Within r2SCAN+rVV10, Er(Hf) substitutional point defect at the 180° domain wall with (010) wall plane in FE orthorhombic Pca2_1 Hf0.5Zr0.5O2 (wall: locally Pbca with tetragonal pattern reversed and polar layers in register, cation order: alternating planes along c, charge: -1, defect position: (0, 0, 0) in nonpolar parent cell, wall area per defect: 53 Å²) is found to have a min. Er bond length (most stable DW site) of 2.16 Å, a Bader charge of Er at its most stable site at the domain wall of 2.21 e, a minimum Er bond length in the lower-energy domain of 2.15 Å and a Bader charge on Er in the energetically favoured domain of 2.21 e.